{"compound": "Ag6SiSO8", "space_group": "I4_1/amd", "system": "Na-on-Ag substitution (5-fold site), 1 of 12 replaced", "method": "HSE06", "substitutional energy [eV]": -2.7}
{"compound": "AlAg5", "system": "(10-10)-oriented slab, t_film ≈ 9 Å, surface ∥ parent {11-20}_hex, Au replacing the outermost Ag", "method": "HSE06", "calculated bandgap energy [eV]": 0.0}
{"compound": "Nb2HfCN2 (1 1 0)", "space_group": "I4mm", "system": "d_slab = 4.4 Å", "method": "PBEsol", "calculated bandgap energy [eV]": 0.0}
{"compound": "Cd2ZnSeTe2", "space_group": "I-4m2", "system": "(100) surface, 8.8 Å film", "method": "HSE06", "valence band maximum below the vacuum level [eV]": 5.8}
{"compound": "ordered Sn0.5Ge0.1Si0.4", "space_group": "Cm", "system": "neutral Ge-on-Si antisite defect (next to 4 Sn), supercell of 30 atoms", "method": "r2SCAN", "average displacement of first-nearest-neighbor atoms away from the defect site [Å]": 0.033, "largest displacement magnitude among host-lattice atoms [Å]": 0.038}
{"compound": "ordered SnS0.5Se0.5", "space_group": "Pmc2_1", "system": "freestanding sheet, number of layers: 1", "method": "rev-vdW-DF2", "CBM depth below vacuum [eV]": 3.4}
{"compound": "Al2PdPt2Zr3Mg (1 1 0)", "space_group": "Amm2", "system": "d_slab = 3.5 Å", "method": "r2SCAN", "remark": "doubtful: the gap is so narrow that the bands may be crossed or inverted", "calculated minimum direct band gap [eV]": 0.171}
{"compound": "Ag2In", "space_group": "Pnma", "system": "(010) surface, 4.2 Å film", "method": "HISS", "work function φ [eV]": 4.2}
{"compound": "ZnIn2S2Se2", "space_group": "P1", "system": "As substituting for Se (site 2 of 2), 1 in 10", "method": "PBEsol", "total spin moment per cell [μ_B]": 1, "largest atomic spin magnetic moment [μ_B]": 0.341}
{"compound": "MgZn7SSe7", "space_group": "Cm", "system": "neutral Cu interstitial, 32-atom cell", "method": "PBEsol", "largest displacement magnitude among host-lattice atoms [Å]": 0.223}
{"compound": "AgY2Se (1 1 0)", "space_group": "Cmcm", "system": "d_slab = 11.7 Å", "method": "r2SCAN", "mean nearest-neighbour distance [Å]": 2.843, "slab thickness between the outermost nuclei [Å]": 10.90, "minimum interatomic distance [Å]": 2.791}
{"compound": "IrRh6Zn", "space_group": "P4/mmm", "system": "neutral Ir-on-Zn antisite, 32-atom cell", "method": "HSE06", "N(E) within ~0.4 eV of EF [states/eV per atom]": 0.670}
{"compound": "Rh5ZrSi", "space_group": "P4/mmm", "system": "Ag-on-Rh substitution (11-fold site), 1 of 20 replaced", "method": "HSE06", "N(E) within ~0.4 eV of EF [states/eV per atom]": 0.524}
{"compound": "SnAg5Au6", "system": "(010)-oriented slab, t_film ≈ 9 Å, surface ∥ parent {11-20}_hex, Li replacing the outermost Ag", "method": "PBEsol", "mean nearest-neighbour distance [Å]": 2.776, "geometric thickness (center to center of the outermost atoms) [Å]": 7.499, "separation between a replacement atom and the closest atom in the rest of the thin film [Å]": 2.812}
{"compound": "CdZnGeO4", "space_group": "Cm", "system": "N substituting for O (site 4 of 8), 12.5% N", "method": "HSE06", "calculated maximum gap around the Fermi energy [eV]": 1.388, "calculated occupied-unoccupied gap [eV]": 1.388, "total spin moment per cell [μ_B]": 1, "largest atomic spin magnetic moment [μ_B]": 0.628}
{"compound": "Ni6CoSb", "space_group": "P4/mmm", "method": "r2SCAN", "N(E) within ~0.4 eV of EF [states/eV per atom]": 0.878, "electron spin polarization in an energy window around EF [%]": -61.16, "largest atomic spin magnetic moment [μ_B]": 2.081}
{"compound": "Al4Ga2Ba (1 1 0)", "space_group": "Cmmm", "system": "d_slab = 8.6 Å", "method": "vdW-DF2", "work function φ [eV]": 3.8}
{"compound": "V2ZrB2", "space_group": "I4/mmm", "system": "Nb-on-vanadium substitution, 1 of 10 replaced", "method": "HSE06", "substitutional energy [eV]": 0.8}
{"compound": "Co2GdB2", "space_group": "I4/mmm", "observed": "a = 3.571, c = 9.529 Å (single crystal, 298 K)", "method": "PBEsol", "lattice constant a [Å]": 3.518, "c [Å]": 9.416, "mass density [g/cm³]": 8.459, "mean nearest-neighbour distance [Å]": 2.160, "minimum interatomic distance [Å]": 1.981}
{"compound": "B4P2AsSb", "space_group": "P-4m2", "system": "neutral P vacancy, supercell size: 32 atoms, reference: pure elements", "method": "PBEsol", "remark": "doubtful: the cell, or its vacuum, may be too small for this result", "E_f [eV]": 4.8}
{"compound": "AlNiRuNb (1 1 0)", "space_group": "F-43m", "system": "d_slab = 10.7 Å", "method": "LDA", "N(E) within ~0.2 eV of EF [states/eV per atom]": 0.912}
{"compound": "VGeO4", "space_group": "I-4", "system": "neutral vanadium vacancy, supercell of 30 atoms", "method": "r2SCAN", "total spin moment per cell [μ_B]": 0.000, "largest atomic spin magnetic moment [μ_B]": 0.000}
{"compound": "NaTi5Se8", "space_group": "C2/m", "system": "neutral Se vacancy (site 4 of 4), 28-atom cell, from the pure elements", "method": "PET-OMAD-S (machine-learned potential)", "E_f [eV]": 2.8}
{"compound": "AuSc4Se3 (1 1 0)", "space_group": "P2/c", "system": "d_slab = 9.8 Å", "method": "HISS", "remark": "doubtful: it includes the strain energy of another functional's geometry", "surface energy per unit area [J/m²]": 1.1}
{"compound": "SnSr2Ge2", "space_group": "P4/mbm", "method": "optB88-vdW", "N(E) within ~0.4 eV of EF [states/eV per atom]": 0.458}
{"compound": "SnNbS3Se", "space_group": "Pm", "method": "rVV10", "average volume per atom [Å³/atom]": 24}
{"compound": "ordered Mg0.25Zn0.75S", "space_group": "Cm", "system": "Ga-on-Zn substitution (site 1 of 3), 1 of 12 replaced", "method": "RS-DDH", "remark": "doubtful", "total spin moment per cell [μ_B]": 0.500, "largest atomic spin magnetic moment [μ_B]": 0.141}
{"compound": "SnVHf2S8", "space_group": "P2/m", "system": "freestanding sheet, number of layers: 1", "method": "r2SCAN+D3(BJ)", "largest atomic spin magnetic moment [μ_B]": 1.079}
{"compound": "HfZrS2Te2", "space_group": "Cm", "system": "sheet, 1 layer", "method": "HISS", "calculated bandgap energy [eV]": 0.7}
{"compound": "ZrAu2Ga", "space_group": "Fm-3m", "method": "PBEsol", "second-order elastic constant C11 [GPa]": 146.7, "second-order elastic constant C12 [GPa]": 147.0, "second-order elastic constant C44 [GPa]": 35.13}
{"compound": "wolframite nickel(II) tungstate", "system": "Se-on-O substitution (next to 1 Ni and 2 W), 1 of 16 replaced", "method": "optPBE-vdW", "remark": "not the ground state; doubtful: it includes the strain energy of another functional's geometry", "substitutional energy [eV]": 4.8}
{"compound": "PtCuCaGe2", "space_group": "I-4m2", "system": "neutral Ca vacancy, supercell size: 25 atoms, reference: pure elements", "method": "PET-OMat-S (machine-learned potential)", "E_f [eV]": 3.0}